| compound | symmetry | system | functional | result |
|---|---|---|---|---|
| tantalum cobalt boride (Ta₃Co₂₀B₆) | Fm-3m, no. 225 | (111) face | r²SCAN | specific surface energy 2.63 J/m^2 |
| TbCuAuAs2 | P3m1 | - | r²SCAN | volume 20.2 Å³/atom |
| lanthanum iridium carbide (LaIrC₂) | P4₁, no. 76 | - | r²SCAN | magnetization M 0.00 μ_B/atom |
| La₁₅Ge₉O | P6₃mc, no. 186 | - | r²SCAN | E_form -1.03 eV/atom |
| Hf₈C₄N₃ | C2/m, no. 12 | (010) face | r2SCAN+rVV10 | specific surface energy 2.15 J/m^2 |
| CuAt | F-43m, no. 216 | - | r2SCAN+rVV10 | modulus of rigidity (G) 13 GPa; Young's modulus 35 GPa |
| AlSr₃LiSb₂Se₂ | P2₁/c, no. 14 | - | r2SCAN+rVV10 | volume 29.0 Å³/atom |
| CuSbP₂O₈ | C2/m, no. 12 | - | HSE | calculated minimum direct band gap 2.18 eV |